Simulation summary

crystal  case  functional  remark  result
bare W(110)  surface W atom (bonded to 10 W, and to 3 C of the adsorbate; level with the adsorbate-free surface's top heavy atom) beside intact adsorbed PhSH, coverage 0.88 per nm²  r²SCAN ΔSCF on r²SCAN+rVV10 geometries  its lab check passed, but had no case like this; at best metastable, as a reacted form is lower  W 4f7/2 binding energy (referenced to the Fermi level, calibrated to one measured line) 31.17 eV; tungsten 4f7/2 core-electron binding energy shift (ΔCEBE) from the same level in the substrate -0.22 eV; ΔBE_initial(W 4f7/2) vs. substrate peak -0.16 eV; final-state relaxation term in BE(W 4f7/2) − BE(substrate W 4f7/2) -0.06 eV
monoclinic HfO2(010) between W(110) electrodes  mean line of the regular W atoms inside the electrode in a stack  r²SCAN ΔSCF  one small model of the interface  W 4f7/2 binding energy relative to the Fermi level, calibrated to one measured line 31.03 eV